Simulation summary

At the rev-vdW-DF2 level, an ordered monolayer of the carboxylic acid C3H6O2 (R-COOH → RCOO* + ½ H2, R = ethyl) on bare Ir(111) (remark: this kind of calculation missed its lab check) shows a packing density with the lowest energy per molecule among 3.93, 4.49 and 5.24 of 4.49 molecules/nm².